Calculations on the complex formed by substitutional As and N at an interstitial site (As_Si–Nᵢ) in c-silicon (charge +1, spin 1/2, about C1 symmetry, nucleus: N with 3 Si at 1.74 to 1.79 Å, part of the defect, 1.74 Å from the atom with the most spin) with hybrid DFT (HSE06) (remark: this charge is never the stable one) yield an isotropic hyperfine parameter A_iso of ¹⁴N of 7.44 MHz, an axial part b of the ¹⁴N hyperfine interaction (A∥ = a_iso + 2b) of 1.13 MHz, a CQ(¹⁴N) of -2.43 MHz, a η_EFG of 0.75, an atomic spin population (Voronoi partitioning) of 0.024 electrons and a net s-electron spin within the atom's projector augmented-wave sphere of 0.002 electrons.
Calculations on Cu(dmap)2 adsorbed on Al-terminated θ-CuAl2(001) precovered with 15.9 Al per nm² (1.83 nm² cell, dmap: 1-dimethylamino-2-propoxide) with rev-vdW-DF2 (remark: this method missed its lab check on clean surfaces; an adsorbed state may be short-lived) yield an E_ads (negative if bound) of -4.32 eV and a ΔE_ads relative to the clean surface (positive = weaker adsorption) of 0.27 eV.
Calculations on the reaction Mo(C6H6)2 → Mo(C6H6)* + C6H6 on a-HfO₂ with a surface OH coverage of 6.7 per nm² (supercell area 1.19 nm², p_gas = 10 Pa) with transition-state theory on HSE06-D3(BJ)//r2SCAN+rVV10 (remark: not checked against measurements; its electronic state is in doubt; one patch of a glass that a learned potential made) yield an Arrhenius desorption energy E_des of the gaseous product, T = 250 °C of 0.55 eV and a log10 of the desorption rate constant of the gaseous product in s⁻¹ at 250 °C of 9.8.
With DFT (r2SCAN), we obtain for tetragonal (P42/nmc) Hf₀.₅Zr₀.₅O₂ co-doped with Y on 3.12% and Ga on 3.12% of the cation sites, with compensating vacancies on 1.56% of the O sites (stress-free, Hf₁₅Zr₁₅YGaO₆₃ SQS supercell, one configuration) (remark: not checked against measurements) a shortest lattice parameter of the pseudocubic cell of 5.086 Å, an intermediate axis length of the pseudocubic unit cell of 5.093 Å and a longest cell edge in the pseudocubic setting of 5.207 Å.
Calculations on Y₅Ir₂ (C2/c) (relaxed using the r2SCAN functional, b the shortest axis and a the longest) with DFT (PBEsol) yield a vF (Fermi-surface average) of 1.98 ×10⁵ m/s.
Calculations on the gas-phase dissociative ionization e⁻ + GaMe(nBu) → GaMe + nBu⁺ (rearranged) + 2 e⁻ with PBE0-D3(BJ)//ωB97X-D3(BJ) (remark: not checked against measurements) yield a thermodynamic threshold energy at 0 K of 8.31 eV.
With DD-PBE0 on HSE06 geometries, we obtain for C on Si's site next to interstitial H in 4H-SiC (P63mc) (4H polytype, charge 0, spin 1/2, on the hexagonal site of Si, about Cs symmetry, nucleus: Si with 4 C at 1.88 to 1.94 Å, 3.05 Å from the atom with the most spin, mean of 2 alike) an atomic spin population (Voronoi partitioning) of 0.015 electrons.
With r2SCAN+rVV10//rev-vdW-DF2, we obtain for the reaction SiH3CH3* → SiH2CH3* + H* on W(110) (remark: not checked against measurements) a ΔE of reaction with adsorbates at infinite separation of -0.41 eV.